{"compound": "Fe4Co3Ni", "space_group": "Cmmm", "method": "EAM (force field)", "shear modulus (Hill average) [GPa]": 61.27, "Young's modulus (Hill average) [GPa]": 164.3}
{"compound": "WC-type vanadium nitride", "space_group": "P-6m2", "method": "WC", "shear modulus (Hill average) [GPa]": 273.4, "Young's modulus (Hill average) [GPa]": 654.5, "elastic constant C11 [GPa]": 659.4, "elastic constant C12 [GPa]": 207.2, "elastic constant C13 [GPa]": 146.0, "elastic constant C33 [GPa]": 943.7, "experiment": "VN (NaCl type, Fm-3m): shear modulus 142 GPa, Young's modulus 357 GPa"}
{"compound": "Pb2GaNbO6", "space_group": "P4/mmm", "method": "MACE-MPA-0 (machine-learned potential)", "shear modulus (Hill average) [GPa]": 73.49, "Young's modulus (Hill average) [GPa]": 191.2, "elastic constant C11 [GPa]": 280.0, "elastic constant C12 [GPa]": 104.0, "elastic constant C13 [GPa]": 110.6, "elastic constant C33 [GPa]": 235.9}
{"compound": "NbHfO4", "space_group": "Cmmm", "method": "MACE-MPA-0 (machine-learned potential)", "shear modulus (Hill average) [GPa]": 74.13, "Young's modulus (Hill average) [GPa]": 199.0, "Poisson's ratio (Hill average)": 0.342, "longitudinal speed of sound in a polycrystal [km/s]": 6.466, "transverse speed of sound in a polycrystal [km/s]": 3.168, "elastic Debye temperature [K]": 455.6}
{"compound": "ordered NiS0.5Se0.5", "space_group": "P4mm", "method": "DFT-LDA", "remark": "doubtful: it relaxed to a cell whose proportions differ from the given one's by over 8%", "shear modulus (Hill average) [GPa]": 35.67, "Young's modulus (Hill average) [GPa]": 91.89, "elastic constant C11 [GPa]": 133.0, "elastic constant C12 [GPa]": 66.90, "elastic constant C13 [GPa]": 44.13, "elastic constant C33 [GPa]": 93.27}
{"compound": "PtCu3Al6", "space_group": "Pm", "method": "PET-MAD-S 1.6 (machine-learned potential)", "shear modulus (Hill average) [GPa]": 73.89, "Young's modulus (Hill average) [GPa]": 184.1}
{"compound": "KBa4Bi3O", "space_group": "I4/mcm", "method": "SevenNet-0 (machine-learned potential)", "shear modulus (Hill average) [GPa]": 11.92, "Young's modulus (Hill average) [GPa]": 30.52, "elastic constant C11 [GPa]": 41.92, "elastic constant C12 [GPa]": 17.44, "elastic constant C13 [GPa]": 14.97, "elastic constant C33 [GPa]": 31.84}
{"compound": "GeCO4", "space_group": "F-43m", "method": "PBE+U", "shear modulus (Hill average) [GPa]": 15.81, "Young's modulus (Hill average) [GPa]": 45.81, "elastic constant C11 [GPa]": 168.6, "elastic constant C12 [GPa]": 140.1, "elastic constant C44 [GPa]": 16.94, "Poisson's ratio (Hill average)": 0.449}